Computed values

complex of Co(SiH3)(CO)3 with CH3CHCH2 resulting from gas-phase silyl group transfer between Co(CH2CHCH2)(CO)3 and SiH4, spin singlet by ωB97X-D3(BJ) → S − S(separated reactants) at 298 K and 1 bar -139.9 J/(mol K), r(C–Si) for the extra bond linking the two reactants 2.65 Å, Mayer bond order of the extra carbon–silicon bond connecting the two reactant fragments 0.13, sum of Hirshfeld charges on the atoms of the first reactant 0.00 e
an adlayer of CH on Si-terminated CoSi2(111), 1.12 nm² cell by r²SCAN+rVV10//rev-vdW-DF2 (remark: not checked against measurements; the surface itself rearranges; lies above a mixture of thinner and denser layers in rev-vdW-DF2) → E_form per adsorbate (mean, 3.6 nm⁻², reference states CH4(g), H2(g)) 1.73 eV, E_form per adsorbate (mean, 5.4 nm⁻², reference states CH4(g), H2(g)) 1.67 eV
Mg-Hf co-doped wurtzite Al0.75Sc0.25N with 2.08% Mg and 2.08% Hf on the cation sites, cell and ions relaxed to zero stress, single Al34Sc12HfMgN48 SQS cell by r²SCAN+rVV10 (remark: this method missed its lab check) → piezoelectric coupling coefficient kt^2 16.4 %
amorphous In-Ga mixed oxide with a molar In-to-Ga ratio of 1:1, In atom (with a share of the trapped electrons; neighbours O at 2.15, 2.23, 2.31, 2.48, 2.56 and 2.58 Å; nearest metal In at 2.87 Å; 3.04 Å from the defect) at interstitial H (charge -1; as a hydroxyl; nearest metals In at 2.7 Å, In at 2.7 Å, Ga at 2.9 Å, In at 3.0 Å and In at 3.0 Å) by LAK on r²SCAN geometries (remark: such values missed their lab check, which had only other elements; a learned potential made the glass; metals trap two of the electrons, and in HSE06 such forms are almost never as stable as charge +1) → ¹¹⁵In quadrupole coupling C_Q (eQV_zz/h) -335 MHz, asymmetry ηQ of the quadrupole coupling tensor 0.31